Simulation summary

[HSE06 on r2SCAN geometries] low-density amorphous structure of InGaZnO4 at 4.75 grams per cubic centimetre, Zn atom (bonded to 3 O; 3.33 Å from the defect) at an O vacancy (charge 0; the missing O was bonded to 3 In; nearest metals In at 1.9 Å, In at 2.0 Å, In at 3.0 Å, Zn at 3.3 Å and In at 3.6 Å) (remark: such values missed their lab check; a learned potential made the glass): QCC C_Q for Zn-67 = 54.9 MHz